Computed values

crystal & symmetry & method & result \\
\hline
Mg2La2Pd & I4/mmm & PET-OMAD-S (machine-learned potential) & elastic constant C44 20.51 GPa; Poisson's ratio (Hill average) 0.364; longitudinal speed of sound in a polycrystal 3.335 km/s; transverse speed of sound in a polycrystal 1.540 km/s; elastic Debye temperature 173.7 K \\
AgCuZnSiTe4 & I-4 & PET-OMat-S (machine-learned potential) & elastic constant C44 28.81 GPa; highest zone-centre vibration of the computed cell 315.2 cm⁻¹; Poisson's ratio (Hill average) 0.297; longitudinal speed of sound in a polycrystal 3.605 km/s; transverse speed of sound in a polycrystal 1.935 km/s; elastic Debye temperature 209.4 K \\
WPtAg & P4/nmm & PET-OMat-S (machine-learned potential) & elastic constant C44 54.02 GPa; Poisson's ratio (Hill average) 0.336; longitudinal speed of sound in a polycrystal 3.945 km/s; transverse speed of sound in a polycrystal 1.961 km/s; elastic Debye temperature 258.2 K \\
La2InGe & P4/mmm & PET-MAD-S 1.6 (machine-learned potential) & elastic constant C44 12.57 GPa; Poisson's ratio (Hill average) 0.375; longitudinal speed of sound in a polycrystal 3.370 km/s; transverse speed of sound in a polycrystal 1.508 km/s; elastic Debye temperature 166.6 K \\